Calculated properties

r2SCAN predicts that V12CoSn3 (Pmmm) has a computed band gap with spin-orbit coupling of 0.00 eV.
r2SCAN gives Mg4GaSn3 (P4/mmm) a computed band gap with spin-orbit coupling of 0.00 eV.
r2SCAN gives TiTa2Nb (F-43m) a computed band gap with spin-orbit coupling of 0.00 eV.
r2SCAN predicts that CaPt6B4 (P-3m1) has a computed band gap with spin-orbit coupling of 0.00 eV.